1. Mn6AgAlC2 (space group P4/mmm): PBEsol K0 199 GPa
2. Rb3PBr6 (space group Fm-3m): vdW-DF-cx conduction-band effective mass 0.47 m₀
3. γ-N4Si3: PBE0@PBE theoretical E_gap 5.44 eV; vs measured: band gap = 5.05 eV (γ, spinel, direct)
4. Ti2CSi (space group R-3m): PET-OMat-S (machine-learned potential) average volume per atom 13.1 A^3/atom
5. As2In3Sb (space group No. 44): PET-OMat-S (machine-learned potential) heat of formation -0.19 eV atom⁻¹
6. ordered Sn0.5Si2Ge1.5C (space group No. 8), +2% uniaxial strain along [001], other dimensions held: PBE mean nearest-neighbor separation 2.121 angstrom, d_min(Sn–first shell) 2.255 angstrom, maximum first-shell Sn–neighbour separation r_max 2.255 angstrom
7. AsIn3P2 (space group No. 44): LDA transverse sound velocity vt of the polycrystalline aggregate 2.490 km/s, Debye temperature (elastic) 280.1 K
8. MgO6Zn5 (space group No. 8), +2.4% uniaxial strain along [100]: MACE-MPA-0+D3(BJ) (machine-learned potential) total energy per atom referenced to zero strain 2.468 meV per atom, uniaxial stress (tension positive) 2.744 GPa
9. PtS3SeSn (space group No. 156): r2SCAN+rVV10 (remark: without LO-TO splitting) ω_max(Γ) 343 cm^-1
10. AgCd (space group No. 221): PBEsol heat of formation -0.08 eV atom⁻¹; vs measured: formation enthalpy = -10.9 kJ/mol, or -0.0565 eV/atom (298 K)
11. Te2Zr (space group No. 164), +3% biaxial strain in the (0001) plane: LDA (remark: without LO-TO splitting) ω_max(Γ) 212 cm^-1
12. TaTiO4 (space group Pmmm): r²SCAN average volume per atom 11.3 A^3/atom